Crystal & Symmetry & System & expt. & Functional & Result \\
\hline
CdI2-type HfS$_2$ & - & $\mathrm{Rh_{Hf}}$, substitution level 1/9 & HfS2 (P-3m1): band gap 1.96 eV (n-type) & r2SCAN+D3(BJ) & calculated largest spacing between adjacent energy levels near the Fermi level 1.403 eV; calculated highest occupied to lowest unoccupied eigenvalue gap 0.000 eV \\
MoTaN(11-20) surface & R3m & 5.9 Å thick & - & rev-vdW-DF2 & electron work function 3.5 eV \\